Computed values

Calculations on RuOsAl$_{4}$ (Cmmm) with DFT (LDA) yield an energy of mixing ΔE$_{mix}$ (reference states: OsAl$_{2}$ and RuAl$_{2}$, both in space group I4/mmm) of -1.211 meV/atom.